Computed values

r2SCAN+rVV10//rev-vdW-DF2 gives Pt(CH2)(CH3)2Cp adsorbed on Pt(111) (remark: the same calculation in rev-vdW-DF2 missed its lab check; an adsorbate's ring lies on the surface, and has nearly left its metal; some starts fell apart, so it may be short-lived) a formation energy E$_f$ with respect to solid platinum and gaseous CH$_4$ and H$_2$ of 7.27 eV.
DFT-r2SCAN predicts that a Zn atom (bonded to 4 O at 1.90 to 2.00 Å) in a-Ga-Zn-O (cation ratio Ga:Zn = 2:1) (defect-free, quenched sample 4) (remark: such values missed their lab check; a learned potential made the glass) has a QCC C_Q for Zn-67 of 16.6 MHz and an electric field gradient asymmetry parameter of 0.47.
r2SCAN with a full core hole predicts that an O atom (neighbours Zn at 2.02 Å (which has 5 O), Zn at 2.03 Å (5 O), In at 2.11 Å (5 O), In at 2.26 Å (6 O)) in In-Ga-Zn oxide (amorphous, 4:1:1 metal atomic ratio) (defect-free, quenched sample 7, 1 eV broadening, energy scale calibrated to ZnO's measured peak) (remark: not checked against measurements; a learned potential made the glass) has an absolute height of the 1st of 3 peaks in the oxygen K-edge absorption spectrum of 1.03 Mb, an absolute height of the 2nd of 3 peaks in the oxygen K-edge absorption spectrum of 0.79 Mb and an O K-edge NEXAFS cross section at the 3rd of 3 maxima of 0.75 Mb.
DFT-r2SCAN predicts that gold interstitial in amorphous Ni$_{55}$W$_{45}$ (relaxed from the largest voids, mean over sites) (remark: this method missed its lab check; a learned potential made the glass; other atoms move most in some hops; single hops understate the barrier to diffusion) has a migration barrier of the lowest-energy single hop, relative to its starting site of 2.13 eV.
PBEsol on r2SCAN geometries predicts that substitutional Au on the Ru site in cubic ruthenium monosilicide (Pm$\bar{3}$m) (remark: not checked against measurements; may not be converged with the cell's size) has a defect formation energy of dissolved Au, chemical potentials fixed by bulk Au and bulk Ru of 3.50 eV.
PBEsol on HSE06 geometries gives substitutional Cu on the Zn site next to substitutional Li on the Zn site in B4 zinc(II) oxide (charge -1, spin 1/2, about Cs symmetry, nucleus: Cu with 4 O at 1.86 to 2.02 Å, part of the defect and with the most spin) (remark: transition-metal guests' couplings missed their lab check; the orbital term is left out, and may be large) an anisotropic part (A∥ − A$_{iso}$)/2 of the ⁶³Cu hyperfine interaction of 205 MHz.
ωB97X-D3(BJ) predicts that the transition state of the gas-phase protolysis GeHF3 + HF → GeF4 + H2 (singlet path) has a d(H–H) of the forming bond of 0.98 Å and a Mayer bond order for the newly forming hydrogen–hydrogen bond of 0.45.
rev-vdW-DF2 predicts that SiFI2* → SiI2* + F* on the Ni/Si-terminated NiSi(010) surface (lattice parameters b < a < c) (remark: not checked against measurements) has an energy of reaction with all species adsorbed separately of -0.73 eV.
rev-vdW-DF2 on r2SCAN+rVV10 geometries predicts that the reaction Sn-O + HCl → Sn-Cl + H-O of one molecule with one Sn-O bond in SnO$_2$ glass (lowest found in a search over such bonds) (remark: the same calculation in r2SCAN+rVV10 missed its lab check on reaction energies; a learned potential made the glass; the search is unsure in glasses with a metal; the attacked bond doesn't fully break) has a ΔE$_{rxn}$ (vs. free molecule + empty glass, negative = favourable) of -0.05 eV.
ωB97X-D3(BJ) gives gaseous Zr(tBu)(OMe)3⁺ (doublet, cation of: (tert-butyl)trimethoxozirconium) a Zr(center)–C(ligand) distance of 2.438 Å, a Zr(center)–O(ligand) distance of 1.891 Å, a narrowest C–Zr–O angle of 105 degrees, a ∠(C–Zr–O)_max of 106 degrees and an angle O-Zr-O of 113 degrees.
HSE06 on r2SCAN geometries gives Ni_In substitutional defect at a 90° Shockley partial with In core in cubic indium(III) phosphide (F$\bar{4}$3m) (Burgers vector 1/6⟨112⟩, line along ⟨110⟩, glide plane (111), core structure: glide set, with the double-period reconstruction, one defect per 16.7 Å of line) (remark: the same calculation in r2SCAN missed its lab check in Si) an E$_b$ to the dislocation (q = 0, E$_b$ > 0 attractive) of 1.30 eV.
rev-vdW-DF2 with HSE06 band edges gives substitutional B on the O site in rhombohedral perovskite LAO (with the pure elements as reservoirs) (remark: an unsure finite-size correction; not checked against measurements) a defect formation energy with E$_F$ halfway between the VBM and CBM of 7.49 eV and a q minimizing the formation energy E$_f$(q) at E$_F$ = E$_g$/2 above the VBM of 5 e.
DLPNO-CCSD(T)/CBS//B3LYP-D4 plus ωB97M-V/SMD solvation predicts that the splitting of the silicon model compound SiH(SiH$_3$)$_2$-SiH$_3$ at the Si-Si bond by the F⁻ anion in water (1 further explicit water, etchant at 1 mol/L, associative path) (remark: this method missed its lab check; the change with temperature is unreliable; with so few waters the barrier may be far off) has a lg(k/s⁻¹) per bond from Eyring theory at 80 °C and c(etchant) = 1 mol/L of -0.7.
harmonic transition-state theory on RPBE//rev-vdW-DF2 predicts that the surface reaction CH$_3$CH$_2$I* → CH$_3$CHI* + H* over Rh(111) at a Me-amd coverage of 2.5 per nm² (1.57 nm² cell, Me-amd: N,N'-dimethylacetamidinate) (remark: the barrier may be too high, as the path starts above the reactants' lowest state) has a log10 of the reverse rate constant in s⁻¹ at 300 °C, per site at unit coverages of 10.0.
DFT-r2SCAN gives interstitial Zn in Nb2N (P-31m) (remark: not checked against measurements; it pushes an atom of N off its site) a solution energy of Zn relative to bulk Zn of 4.56 eV.
DFT-r2SCAN predicts that one impact of a neutral 50 eV Ar atom on bare (0001) surface of α-quartz SiO$_2$, closed by siloxane bridges (incident along the normal, aimed at a point 0.1 Å from the highest Si atom, on a line that passes 1.57 Å from O at the top and 1.51 Å from O 0.1 Å below the top, slab at 0 K, at the moment of the greatest force on the projectile) (remark: not checked against measurements; one trajectory, not a mean) has a potential energy change ΔE$_{pot}$ from the resting slab and far-off projectile of 29.93 eV.
PBEsol ΔSCF on r2SCAN geometries predicts that substitutional Hf on the In site next to the F interstitial in bixbyite indium(III) oxide (Ia$\bar{3}$) (charge 0, on the In site with 6 O at 2.13 to 2.23 Å, atom: O with 1 Hf at 2.06 Å, 3 In at 2.08 to 2.62 Å and 1 F at 2.38 Å, 2.1 Å from the defect) (remark: such values missed their lab check) has a binding-energy shift of the O 1s photoemission peak from its position in the defect-free material of -0.38 eV.
HSE06 on r2SCAN geometries predicts that an O atom (bonded to 2 Ga and 2 Zn; 3.50 Å from the defect) at an O vacancy with one H 2.9 Å away (charge -1; as H on metal; the missing O was bonded to 1 Ga and 3 Zn; the metals nearest to the vacant site are Zn at 1.7 Å, Ga at 1.7 Å, Zn at 1.7 Å, Zn at 2.6 Å and Zn at 2.9 Å) in In-Ga-Zn oxide (amorphous, 1:3:6 metal atomic ratio) (remark: such values missed their lab check; a learned potential made the glass; metals trap two of the electrons, and in HSE06 such forms are almost never as stable as charge +1) has a ¹⁷O quadrupole coupling constant (C_Q) of 1.94 MHz.
r2SCAN+rVV10 gives a bilayer of PtSSe (Se-Pt-S from the bottom) on H-MoTe2 with its upper layer shifted 7/12 of the cell's long diagonal from AbA AcB stacking (sites lettered from the bottom, anions in capitals, strained to a common lattice, AbA BaC is at 1/3) (remark: not checked against measurements) a total energy referenced to the AbA BaC-stacked structure of 26.17 meV per unit cell, an interlayer gap Δz between the interfacial atomic planes of 3.482 Å and a Δφ (electrostatic potential in vacuum, above minus below) of -847.4 mV.
r2SCAN+rVV10 predicts that (Mg, Ge)-codoped GaN in the rocksalt structure (12.5% and 12.5% of cation sites, respectively) (stress-free, one quasi-random Ga36Mg6Ge6N48 cell) (remark: this method missed its lab check) has an E − E$_{wz}$ of 701.6 meV per formula unit.
r2SCAN+rVV10 gives the etch step (*Ge)GeHCl2 → *GeH + GeCl2(g) (GeCl2 leaving) on Ge(111) with a monolayer of H (one on each outermost Ge atom) (1.25 nm² cell) a difference in outward supercell dipole between the transition state and the starting surface (TS minus surface) of -0.28 e Å, a Hirshfeld charge on the reacting H atom at the transition state of -0.09 e and a dipole moment change Δμ$_z$ per cell (z pointing out of the surface, after minus before the step, any volatile product removed) of 0.30 e Å.
HSE06 on r2SCAN geometries gives a Zn atom (bonded to 4 O; 3.80 Å from the defect) at an O vacancy (charge +2; the missing O was bonded to 1 Ga and 2 Zn; nearest metals Zn at 1.9 Å, Ga at 2.4 Å, Zn at 2.4 Å, Ga at 2.7 Å and Zn at 2.8 Å) in a-Ga-Zn-O (cation ratio Ga:Zn = 1:1) (remark: such values missed their lab check; a learned potential made the glass) a QCC C_Q for Zn-67 of 23.3 MHz.
PBEsol on r2SCAN geometries gives substitutional Mg on the Au site in cubic purple gold (Fm$\bar{3}$m) (rich limits set by the pure elements or spontaneous vacancies, ignoring other compounds) (remark: not checked against measurements) a solution energy of Mg under Au-rich conditions, relative to bulk Mg of 3.08 eV and a solution energy of Mg under Al-rich conditions, relative to bulk Mg of 1.73 eV.
RPBE on rescaled r2SCAN geometries predicts that a free-standing 2.03 nm diameter [110] nanowire of Al3Sc (Pm-3m) (110 atoms per repeat, as Al82Sc28) (remark: not checked against measurements) has a formation energy per atom relative to the bulk compound at 0 K (chemical potential of excess atoms taken from scandium metal) of 0.266 eV/atom and an excess energy per unit nominal surface area at 0 K with metallic scandium as the reference for surplus atoms of 1.24 J m⁻².